{"formula": "WTiSi3C5", "sg": "P3m1", "case": "neutral vacancy on the C sublattice (V_C) (next to 1 Si and 3 Ti), pure-element reservoirs, 40-atom supercell", "xc": "r2SCAN meta-GGA", "defect formation energy [eV]": 1.76}
{"formula": "La2Pd4Ge3As", "sg": "P4mm", "case": "neutral As on the Ge site (As_Ge) (site 3 of 3), pure-element reservoirs, 30-atom supercell", "xc": "HSE06 hybrid DFT", "remark": "doubtful: it includes the strain energy of another functional's geometry", "defect formation energy [eV]": -0.26}
{"formula": "HfZrMnFe", "sg": "F-43m", "case": "neutral Zr-on-Hf antisite, 32-atom cell, from the pure elements", "xc": "DFT (PBEsol)", "defect formation energy [eV]": 0.19}
{"formula": "CaAgBi", "sg": "Cmc21", "case": "neutral vacancy on the Ca sublattice (V_Ca), pure-element reservoirs, 24-atom supercell", "xc": "HSE06 hybrid DFT", "remark": "doubtful: it includes the strain energy of another functional's geometry", "defect formation energy [eV]": 2.80}
{"formula": "Sc6Te3SeS2", "sg": "C2/m", "case": "neutral vacancy on the Te sublattice (V_Te) (site 1 of 2), pure-element reservoirs, 36-atom supercell", "xc": "DFT (PBEsol)", "defect formation energy [eV]": 3.21}
{"formula": "TaNbW2Co12", "sg": "Pmm2", "case": "neutral Co vacancy (site 2 of 8), 32-atom cell, from the pure elements", "xc": "r²SCAN+rVV10", "defect formation energy [eV]": 2.00}
{"formula": "Sc8Ge3BiTe4", "sg": "R-3m", "case": "neutral Te vacancy (site 2 of 2), 32-atom cell, from the pure elements", "xc": "DFT-LDA", "remark": "doubtful: it includes the strain energy of another functional's geometry", "defect formation energy [eV]": 4.03}
{"formula": "Mo2AsS2", "sg": "P-1", "case": "neutral S on the As site (S_As), pure-element reservoirs, 30-atom supercell", "xc": "HSE06 hybrid DFT", "remark": "doubtful: it includes the strain energy of another functional's geometry", "defect formation energy [eV]": -0.61}